a (110)-oriented Ru surface (#225) (16.0 Å thick film) was studied in LDA, where its work function equals 4.71 eV. Experiment gives Ru (P63/mmc) a work function of 4.73 eV (contact potential difference).
The (111) surface of Ti6Al2C (Fm-3m) (18.9 Å film) was studied in GGA-PBEsol, where its work function equals 4.35 eV.
Within HSE, a (010)-oriented Ag6 Au2 Sb1 surface (#71) (13.0 Å thick film) is found to have a work function of 4.05 eV.
Within GGA-PBEsol, a (10-11)-oriented Co6 Ti7 surface (#166) (8.3 Å thick film) is found to have a work function of 3.89 eV.
Within r²SCAN, a (11-20)-oriented C2 Mo1 Si1 surface (#160) (4.6 Å thick film) is found to have a work function of 4.73 eV.
The (010) surface of VWAsP (Pmn21) (5.7 Å film) was studied in LDA, where its work function equals 4.92 eV.
a (10-11)-oriented Ge4 Pd2 Pt1 surface (#166) (13.5 Å thick film) was studied in HSE, where its work function equals 4.69 eV.
a (001)-oriented Cu1 Ge2 Sr2 surface (#12) (9.9 Å thick film) was studied in HSE, where its work function equals 2.95 eV.